Compound  Symmetry  System  Functional  Remark  Result
SrPt₂GeSi  No. 129  -  MN15-L  doubtful: the cells may differ in a second way, such as a distortion that only some of them made, so their differences needn't come from the stated change  density of states within about 0.4 eV of the Fermi energy 0.450 states/eV per atom
CdPbZr₆  No. 123  SL with (m, n) = (1, 1)  PET-MAD-S 1.6 (machine-learned potential)  -  K_0 86 GPa
AgHgAlGaO4  P3m1  1 + 1 superlattice  SevenNet-l3i5 (machine-learned potential)  -  mean atomic volume 12.5 Å3/atom
SrMgSb  No. 139  -  DFT (PBEsol)  -  mean atomic volume 28.8 Å3/atom
Eu₄As₂O  No. 139  -  DFT (PBEsol)  -  heat of formation -1.72 eV/atom
SrLaCo  Cmcm  -  SevenNet-l3i5 (machine-learned potential)  doubtful: it relaxed to a cell whose proportions differ from the given one's by over 8%  mean atomic volume 32.0 Å3/atom
ScInN₂  No. 25  SL with (m, n) = (3, 3)  SevenNet-0 (machine-learned potential)  -  mean atomic volume 15.4 Å3/atom
CoFe₃PdNi  No. 6  -  hybrid DFT (HSE06)  -  computed band gap E_g 0.00 eV